First-principles data

Crystal; Space group; Case; Functional; Remark; Result
monolayer Mo0.25W0.75Se2 stacked on monolayer WTe2; -; -; r2SCAN+rVV10 with HSE06 band edges; -; CBM of Mo0.25W0.75Se2 relative to WTe2 -0.00818 eV
Ba0.5Pb0.5SnO3/Sr0.5Pb0.5HfO3 on KTa0.75Nb0.25O3(001); -; -; a dielectric-dependent hybrid+SOC; this method failed a lab check: barrier for electrons; CBM of Sr0.5Pb0.5HfO3 relative to Ba0.5Pb0.5SnO3 1.25 eV
GeTe(100) [Fm-3m]/In4Se3(010) [Pnnm] interface; -; -; r2SCAN+rVV10; -; "work of separation (WoS) 0.344 J/m2; minimum interfacial distance 2.86 Å; interface dipole (ID) -0.0530 eV"
La3Ga8; Immm; (110) surface; r²SCAN; -; surface energy σ 0.99 J/m2